* Al₂TiSi (I4/mmm, #139): r2SCAN ρ_calc 3.64 g/cc, energy relative to competing phases 28 meV per atom, cohesive energy 4.54 eV per atom, electronic density of states at the Fermi level N(EF) 0.45 per eV per atom
* PtLi₃ (Fm3̄m, #225): r2SCAN ρ_calc 6.52 g/cc, energy relative to competing phases 23 meV per atom, cohesive energy 3.01 eV per atom, electronic density of states at the Fermi level N(EF) 0.30 per eV per atom
* TiMg₄N₄ (P1̄, #2): r2SCAN ρ_calc 3.13 g/cc, energy relative to competing phases 34 meV per atom, cohesive energy 4.58 eV per atom
* SnGa₇Ba₂ (P4̄m2, #115): r2SCAN+rVV10 ρ_calc 6.32 g/cc, energy relative to competing phases 15 meV per atom, cohesive energy 3.41 eV per atom, electronic density of states at the Fermi level N(EF) 0.25 per eV per atom
* Pt6ZnIn (P4/mmm): r2SCAN ρ_calc 18.12 g/cc, energy relative to competing phases 6 meV per atom, cohesive energy 5.14 eV per atom, electronic density of states at the Fermi level N(EF) 0.80 per eV per atom
* In₄CdSb₄S (Cm, #8): r2SCAN+rVV10 ρ_calc 5.55 g/cc, energy relative to competing phases 35 meV per atom, cohesive energy 2.90 eV per atom
* GaIrFe₂ (F4̄3m, #216): r2SCAN+rVV10 ρ_calc 12.09 g/cc, energy relative to competing phases 16 meV per atom, cohesive energy 5.38 eV per atom, electronic density of states at the Fermi level N(EF) 0.63 per eV per atom
* Ir3Si4 (Pnma): r2SCAN ρ_calc 11.27 g/cc, energy relative to competing phases -2 meV per atom, cohesive energy 6.43 eV per atom, electronic density of states at the Fermi level N(EF) 0.11 per eV per atom; vs measured: density 11.36 g/cm³ (Rh3Si4 type, powder, X-ray density)
* SnHf₃O₈ (P1, #1): r2SCAN ρ_calc 9.29 g/cc, energy relative to competing phases 34 meV per atom, cohesive energy 7.04 eV per atom
* Zr8C2N (C2/m): r2SCAN ρ_calc 6.35 g/cc, energy relative to competing phases 103 meV per atom, cohesive energy 6.64 eV per atom, electronic density of states at the Fermi level N(EF) 0.63 per eV per atom
* MoSrO₃ (Pnma, #62): r2SCAN ρ_calc 6.09 g/cc, energy relative to competing phases -9 meV per atom, cohesive energy 5.83 eV per atom, electronic density of states at the Fermi level N(EF) 0.30 per eV per atom; vs measured: MoSrO3 (cubic perovskite, Pm-3m): density 6.127 g/cm³ (theoretical density)
* Sn₈AlZn₇As₁₆ (I4̄, #82): HSEsol ρ_calc 5.47 g/cc, energy relative to competing phases 28 meV per atom